triclinic GaKAs2O7 (space group P-1)
functional: r2SCAN meta-GGA
nearest-neighbour bond length d(As–O): 1.66 Å
nearest-neighbour bond length d(Ga–O): 1.94 Å
nearest-neighbour bond length d(K–O): 2.75 Å

rhombohedral Ga2InAu (space group R3m)
functional: r2SCAN meta-GGA
nearest-neighbour bond length d(Au–Ga): 2.67 Å
nearest-neighbour bond length d(Au–In): 2.84 Å

CaZn8 (space group I4/mmm)
functional: r2SCAN meta-GGA
minimum Zn–Zn interatomic distance: 2.59 Å
nearest-neighbour bond length d(Ca–Zn): 2.95 Å

CuRu2O6 (space group P42/mnm)
functional: r²SCAN+U
nearest-neighbour bond length d(Ru–O): 1.89 Å
nearest-neighbour bond length d(Cu–O): 1.95 Å

tetragonal SnMnMg (space group P4/nmm)
functional: r2SCAN meta-GGA
nearest-neighbour bond length d(Mn–Sn): 2.77 Å
nearest-neighbour bond length d(Mg–Sn): 2.92 Å

Fe7Co (space group Immm)
functional: r2SCAN meta-GGA
nearest-neighbour bond length d(Fe–Co): 2.44 Å
minimum Fe–Fe interatomic distance: 2.46 Å

Au8Sn3 (space group C2/m)
functional: r2SCAN meta-GGA
minimum Au–Au interatomic distance: 2.77 Å
nearest-neighbour bond length d(Au–Sn): 2.78 Å

tetragonal AgVZr2N (space group P4/mmm)
functional: r2SCAN meta-GGA
nearest-neighbour bond length d(V–N): 2.00 Å
nearest-neighbour bond length d(Zr–N): 2.24 Å
nearest-neighbour bond length d(Zr–Ag): 3.01 Å

rhombohedral SnY8Ge3Te4 (space group R-3m)
functional: r²SCAN+rVV10
nearest-neighbour bond length d(Y–Ge): 2.91 Å
nearest-neighbour bond length d(Y–Sn): 2.99 Å
nearest-neighbour bond length d(Y–Te): 3.10 Å

Ca2AuZn3 (space group Fmmm)
functional: r2SCAN meta-GGA
minimum Zn–Zn interatomic distance: 2.53 Å
nearest-neighbour bond length d(Au–Zn): 2.60 Å
nearest-neighbour bond length d(Ca–Au): 3.17 Å

tetragonal Sn2Zn2La (space group I4/mmm)
functional: r2SCAN meta-GGA
nearest-neighbour bond length d(Zn–Sn): 2.71 Å
nearest-neighbour bond length d(La–Sn): 3.48 Å

monoclinic NiKAs (space group C2/m)
functional: r²SCAN+rVV10
nearest-neighbour bond length d(Ni–As): 2.24 Å
nearest-neighbour bond length d(K–Ni): 3.19 Å